{"formula": "substrate-free ZrO₂ film 6 cation layers thick, cut parallel to the (001) plane of the monoclinic P21/c crystal", "case": "2 O per face in a 27 Å² surface unit cell, each replaced with 2 F", "xc": "one-shot HSE06 on r2SCAN+rVV10 orbitals and geometries", "remark": "this method missed its lab check; the k-mesh can miss a band edge", "ionization energy from the bulk VBM averaged over both surfaces [eV]": 10.06}
{"formula": "a free-standing (112) film of 4 cation layers cut from tetragonal (P42/nmc) Hf0.5Zr0.5O2", "case": "indexed on a 3.6 × 3.6 × 5.2 Å cell, Hf and Zr in alternate planes, bare", "xc": "HSE06 on r2SCAN+rVV10 geometries", "remark": "not checked against measurements; the film left that phase as it relaxed, and what it became depends on the search; the k-mesh can miss a band edge", "ionization energy averaged over both surfaces [eV]": 6.40, "χ (mean of both faces) [eV]": 1.54, "calculated bandgap energy (counting any surface states) [eV]": 4.86}
{"formula": "substrate-free HfO₂ film 4 cation layers thick, cut parallel to the (-111) plane of the monoclinic P21/c crystal", "case": "uncovered surfaces", "xc": "r2SCAN+rVV10", "remark": "the same calculation in HSE06 missed its lab check; the k-mesh can miss a band edge", "ionization energy from the bulk VBM averaged over both surfaces [eV]": 7.28}